compound, symmetry, theory, result, observed
Ta6Mo5Fe, Immm, "PBEsol+DMFT at 600 K with a fixed double counting, paramagnetic", DMFT gap in the paramagnetic phase 0.0 eV; ratio of the DMFT effective mass to the band mass 1.12; DMFT Sommerfeld coefficient Cel/T per formula unit 19.0 mJ/(mol K²); instantaneous local moment from dynamical mean-field theory 1.808 μ_B; long-time μ_loc (DMFT) 0.23 μ_B, -
Te, I422, r2SCAN+rVV10, theoretical density 4.11 g/cm³; formation energy ΔEcp relative to the most competing phases 190 meV per atom; cohesive energy Ec 2.32 eV atom⁻¹, "Te (P3121): cohesive energy 193 kJ/mol (atomisation enthalpy at 298 K); Te (hexagonal-rhombohedral, metallic, P3121): density 6.24 g/cm³"
Zr5Co19P12, P-62m, r2SCAN meta-GGA, bulk modulus K 224 GPa, -
Nb4V2Si5(101) slab, Ibam, r2SCAN meta-GGA, specific surface energy 2.31 J/m^2, -
InAlTe3, Cm, HSE06 hybrid DFT, calculated Eg^dir 1.47 eV, -
Ag2CdSiTe4, I-42m, GW (G0W0 from r2SCAN), calculated energy band gap 1.19 eV, -
ScHf4TaGe4(100) slab, P4/m, r2SCAN meta-GGA, specific surface energy 1.62 J/m^2, -
stannite Cu2ZnSiTe4, I-42m, HSE06 hybrid DFT, calculated Eg^dir 1.16 eV, "band gap 1.47 eV (stannite, 300 K, direct)"
MnCo2Ga4, R-3m, r2SCAN meta-GGA, theoretical density 8.05 g/cm³; formation energy ΔEcp relative to the most competing phases -7 meV per atom; cohesive energy Ec 3.66 eV atom⁻¹; electronic density of states at the Fermi level N(EF) 0.35 per eV per atom, -
CaInF5, C2/c, HSE06 hybrid DFT, calculated energy band gap 6.89 eV, -
Sc4C3, I-43d, "diffusion Monte Carlo on cohesion (with LDA's fixed nodes, against r2SCAN)", DMC correction to the cohesive energy -0.19 eV atom⁻¹, -
Fe2TiO5, C2/c, r2SCAN+U, magnetic moment per atom 0.00 μB/atom, -